When Fd-3m ZnFe2O4 (100)/Pm-3m KZnF3 (100) is calculated with r²SCAN+rVV10 with HSE06 band edges, the valence offset (film less substrate) is 2.22 eV and the conduction offset (film less substrate) is -1.27 eV.
When F-43m CuI(100) on I-42d CuAlTe2(001), fit 3 is calculated with r²SCAN+rVV10 with dielectric-dependent hybrid r²SCAN band edges (remark: not checked against measurements), the valence offset (film less substrate) is -0.16 eV and the conduction offset (film less substrate) is 0.55 eV.
We ran r²SCAN+rVV10 with HSE06 band edges on Fm-3m K2Te (110)/Immm LiC (101) and found that its valence offset (film less substrate) is 2.09 eV and its conduction offset (film less substrate) is 0.23 eV.
We ran r²SCAN+rVV10 with HSE06 band edges on P63/mmc K3Bi (0001)/R-3 La4Ti3O12 (01-12) and found that its valence offset (film less substrate) is 3.11 eV and its conduction offset (film less substrate) is -1.22 eV.
We ran r²SCAN+rVV10 with HSE06 band edges on R-3c Al2O3(0001) on P-3m1 Mg3Sb2(10-11) and found that its valence offset (film less substrate) is -2.89 eV and its conduction offset (film less substrate) is 4.78 eV.
We ran r²SCAN+rVV10 with HSE06 band edges on R-3m Ba2NF(10-14) on Pm-3m SrTiO3(100) and found that its valence offset (film less substrate) is 1.67 eV and its conduction offset (film less substrate) is 0.17 eV.
We ran r²SCAN+rVV10 with HSE06 band edges on Pnnm PtO2 (010)/I-42d CuBSe2 (101) and found that its valence offset (film less substrate) is -0.69 eV and its conduction offset (film less substrate) is -0.92 eV.
We ran r²SCAN+rVV10 with HSE06 band edges on F-43m InP (110)/F-43m InAs (110) and found that its valence offset (film less substrate) is -0.45 eV.
We ran HSE06 on F-43m ZnSe (100)/I-42d ZnGeAs2 (100), fit 2 (remark: not checked against measurements) and found that its valence offset (film less substrate) is -0.65 eV and its conduction offset (film less substrate) is 0.65 eV.
When I-42d AgGaTe2 (101)/P31c Si3N4 (10-10) is calculated with r²SCAN+rVV10 with HSE06 band edges, the valence offset (film less substrate) is 1.35 eV and the conduction offset (film less substrate) is -3.73 eV.
When I4mm Pb2ZrTiO6(100) [perovskite (110)] on Pnma YScO3(001) is calculated with r²SCAN+rVV10 with HSE06 band edges, the valence offset (film less substrate) is 0.58 eV.
We ran r²SCAN+rVV10 with HSE06 band edges on P-4m2 HgCdTe2 (100) [zincblende (110)]/P212121 Ag2SiO3 (010) and found that its valence offset (film less substrate) is 1.00 eV and its conduction offset (film less substrate) is -0.59 eV.